First-principles data

N replacing O, plus added H, near the interface of an amorphous HfO2 layer on amorphous InGaZn4O7, in the amorphous InGaZn4O7, 6.7 Å away from interface 1 by HSE06 (remark: one site in one model; shallow levels aren't counted; the passivant doesn't stay bonded at the defect; includes a wider rearrangement of the stack; its depth differs with its charge) -> most stable defect charge state with the Fermi energy at the amorphous InGaZn4O7 valence-band edge 4 e, defect charge state with the Fermi level at the conduction band edge of amorphous InGaZn4O7 0.00 e